Calculated properties

CHC(O)CHCO* → CC(O)CHCO* + H* on Ru(10-11)
functional: rev-vdW-DF2
remark: this method missed its lab check
activation barrier from the adsorbed reactant: 0.50 eV

alpha-Al2O3 (R-3c), C on O's site next to a vacancy of O, charge +1, spin 1/2, about C1 symmetry, nucleus: O with 4 Al at 1.86 to 1.98 Å, 2.79 Å from the atom with the most spin
functional: hybrid DFT (HSE06)
isotropic ¹⁷O hyperfine coupling a: -23.1 MHz
axial ¹⁷O hyperfine coupling b (A∥ = a + 2b): -5.13 MHz
quadrupole coupling eQVzz/h of ¹⁷O: 2.31 MHz
field-gradient asymmetry η: 0.54
net spin on the atom (in its Voronoi cell): 0.035 electrons
net s spin on the atom (in its PAW sphere): 0.003 electrons

a-InGaZnO<sub>4</sub> (low density, 4.75 g/cc), O atom (bonded to 2 In and 1 Ga; 3.40 Å from the defect) at an O vacancy (charge 0; the missing O was bonded to 2 In and 1 Zn; nearest metals Zn at 1.6 Å, In at 1.9 Å, In at 2.5 Å, Ga at 3.0 Å and Ga at 3.5 Å)
functional: HSE06 on r²SCAN geometries
remark: such values missed their lab check; a learned potential made the glass
quadrupole coupling C_Q of ¹⁷O: -5.29 MHz

wurtzite Ga<sub>0.75</sub>Sc<sub>0.25</sub>N alloyed with Al at 16.7% of the cation sites, stress-free, one quasi-random Ga28Sc12Al8N48 cell
functional: hybrid DFT (HSE06)
remark: not checked against measurements
longitudinal sound speed along c at open circuit: 7.71 km/s

CH<sub>3</sub>CH(CH<sub>3</sub>)NC(CH<sub>3</sub>)O + O → CH<sub>3</sub>C(CH<sub>3</sub>)NC(CH<sub>3</sub>)O + OH reaction with all species adsorbed on Cu(111)
functional: harmonic transition-state theory on r²SCAN+rVV10//rev-vdW-DF2
remark: the same calculation in rev-vdW-DF2 missed its lab check on barriers
log10 of the forward rate constant in s⁻¹ (200 °C, per site at unit coverages): 2.4
log10 of the forward rate constant in s⁻¹ (300 °C, per site at unit coverages): 4.3
log10 of the forward rate constant in s⁻¹ (400 °C, per site at unit coverages): 5.6
log10 of the backward rate constant in s⁻¹ (300 °C, per site at unit coverages): 6.3

polar orthorhombic (Pca21) HfO2 with Sn on 25% of the cation sites, stress-free, one quasi-random Hf24Sn8O64 cell, single domain, axis 1 the long one and 3 along the polarization as counted from fluorite
functional: DFT (PBEsol)
remark: not checked against measurements
elastic constant C11: 194 GPa
elastic constant C22: 360 GPa
elastic constant C33: 343 GPa
elastic constant C23: 103 GPa
elastic constant C13: 26 GPa
elastic constant C12: 80 GPa

reaction ScCp2Cl* + Al(N(CH3)2)2* → ScCp2* + Al(N(CH3)2)2Cl* on Al/Sc-terminated Al3Sc(111)
functional: harmonic transition-state theory on RPBE//rev-vdW-DF2
log10 of the forward rate constant in s⁻¹ (200 °C, per site at unit coverages): -0.5
log10 of the forward rate constant in s⁻¹ (300 °C, per site at unit coverages): 1.6
log10 of the forward rate constant in s⁻¹ (400 °C, per site at unit coverages): 3.1
log10 of the backward rate constant in s⁻¹ (300 °C, per site at unit coverages): 9.0

Sn single atom + 21.8° 5/7 tilt GB (B-B bonds) in free-standing h-BN monolayer, at the transition state for passing through
functional: r²SCAN+rVV10
height above the sheet's mid-plane: 0.06 Å
Bader charge of Sn: 0.72 e
Hirshfeld moment of Sn: 0.00 μB
net spin moment: 0 μB
shortest Sn-N distance: 1.99 Å
shortest Sn-B distance: 2.07 Å

CH3-terminated a-SiO<sub>2</sub> (a proxy for SiOCH, with Si-CH<sub>3</sub> and OH coverages of 2.8 and 1.4 nm⁻², respectively) holding the species formed in O-H* + MoF<sub>6</sub> → O-MoF<sub>5</sub>* + HF, reaction MoF5* + H2 → MoHF4* + HF, 1.45 nm² cell, gas at 10 Pa
functional: transition-state theory on optB88-vdW//r²SCAN+rVV10
remark: not checked against measurements; one patch of a glass that a learned potential made; the slab may have a lower form
Arrhenius activation energy of the reaction from the adsorbed state (250 °C): 1.70 eV
log10 of the rate constant of the reaction from the adsorbed state in s⁻¹ (250 °C): -6.8
log10 of the reverse rate constant in s⁻¹ (250 °C): 7.3
Arrhenius activation energy of desorption of the gaseous product (250 °C): 0.45 eV
log10 of the rate constant of desorption of the gaseous product in s⁻¹ (250 °C): 11.5
log10 of the reaction probability per collision (250 °C): -18.6

gas-phase reaction Ti(C5Me5)(NEtMe)3 → Ti(C5Me5)(NEtMe)2 + NEtMe
functional: ωB97M-V//PBE0-D3(BJ)
remark: not checked against measurements
bond dissociation enthalpy at 298 K: 251.5 kJ/mol
Gibbs energy of reaction at 298 K and 1 bar: 180 kJ/mol
Gibbs energy of reaction at 500 K and 1 bar: 133 kJ/mol
Gibbs energy of reaction at 700 K and 1 bar: 88 kJ/mol

fluorine substituting for oxygen in amorphous indium zinc oxide with In:Zn = 1:2, at an O site originally bonded to Zn at 1.99 Å, In at 2.17 Å, In at 2.19 Å, In at 2.35 Å
functional: HISS
remark: a learned potential made the glass; not checked against measurements; one site in one model
reaction energy of filling the O vacancy (negative if favourable) (from ½F2, charge 0 when empty and +1 when filled, Fermi level at the conduction band minimum): -5.48 eV
reaction energy of filling the O vacancy (negative if favourable) (from ½F2, charge +2 when empty and +1 when filled, Fermi level at the conduction band minimum): -5.01 eV

isolated neutral He–V atom pair, lowest electronic state found, relative to the separate atoms
functional: scalar-relativistic CCSD(T)
remark: not checked against measurements
interaction energy (1.3 Å apart): 3.254 eV
interaction energy (1.4 Å apart): 2.133 eV
interaction energy (1.5 Å apart): 1.468 eV
interaction energy (1.6 Å apart): 1.053 eV
interaction energy (1.8 Å apart): 0.665 eV
interaction energy (2 Å apart): 0.535 eV